Compound, Symmetry, System, Theory, Remark, Result
cubic Mn7Fe, "Fm-3m, no. 225", "neutral Fe vacancy (V_Fe), 32-atom cell", PBEsol+DMFT, -, maximum dynamically screened moment of a d shell in the paramagnetic state 0.658 μ_B; max. d-shell μ_inst 2.146 μ_B
CuMnBiSe3, P21/m, -, GGA-PBEsol, not the ground state, E_f -0.24 eV/atom
Cs2K2HgAs2, R-3m, "neutral Hg-on-As antisite, 28-atom cell", HLE17, -, total spin moment per cell 1.001 μ_B; maximum site-projected spin moment 0.072 μ_B
monoclinic Li2MoOF5, "Cm, no. 8", "neutral interstitial Cu (Cu_i), 27-atom cell", GGA-PBEsol, "doubtful: the moment doesn't fit the electron count, so bands are partly filled on this k-mesh", total spin moment per cell 3.421 μ_B; maximum site-projected spin moment 0.751 μ_B
tetragonal Co2Pt2Ni3, "I4/mmm, no. 139", -, EAM (force field), -, shear modulus (VRH average) 54.06 GPa; Young's modulus (Voigt–Reuss–Hill average) 147.4 GPa; C11 270.1 GPa; C12 130.9 GPa; C13 166.8 GPa; C33 179.7 GPa
cubic SiN2, "Pa-3, no. 205", "Ge substituting for Si (Ge_Si), 1 in 8", DSH, -, calculated widest band gap in the vicinity of the Fermi level 6.502 eV; calculated gap between the highest occupied and lowest unoccupied levels 6.502 eV
monoclinic NbPtS2Se2, "Pm, no. 6", -, GGA-PBEsol, doubtful: it includes the strain energy of another functional's geometry, E_f -0.60 eV/atom
monoclinic Ca2LaTaO6(010) surface, "C2/m, no. 12", 11.7 Å film, vdW-DF-C09, -, ionisation energy 5.21 eV
triclinic In6GaNAs6, "P1, no. 1", "neutral As on the In site (As_In) (site 3 of 6), 42-atom cell, from the pure elements", HSE06 hybrid DFT, doubtful: it includes the strain energy of another functional's geometry, defect formation energy 1.78 eV
Ti2FePtN, Cmmm, -, GGA-PBEsol, doubtful: it relaxed to a cell whose proportions differ from the given one's by over 8%, volume per atom 12.2 Å³/atom
cubic Fr2NiCl6, "Fm-3m, no. 225", "neutral Cl vacancy (V_Cl), 36-atom cell", GGA-PBEsol, -, total spin moment per cell 1 μ_B; maximum site-projected spin moment 0.635 μ_B
tetragonal TaW4(100) surface, "I4/m, no. 87", 10.7 Å film, GGA-PBEsol, -, electron work function 4.45 eV
monoclinic CuHg2InSe4, "Cm, no. 8", "neutral Cu vacancy (V_Cu), 32-atom cell, from the pure elements", PET-OMat-S (machine-learned potential), -, defect formation energy 0.51 eV
Mg3S2Te, Cm, -, HSEsol, -, hole effective mass (harmonic mean over directions) 0.609 m0
CuGaSi2O6, R3, "neutral Ga-on-Si antisite (site 2 of 2), 40-atom cell", r2SCAN meta-GGA, -, total spin moment per cell 1 μ_B; maximum site-projected spin moment 0.245 μ_B
KGdS2, R-3m, -, GGA-PBEsol, -, maximum site-projected spin moment 6.776 μ_B